Simulation summary

rhombohedral Rb₂NiPdF₆ (R3̄m) by r²SCAN+U → net magnetic moment μ 0.2 Bohr magnetons per atom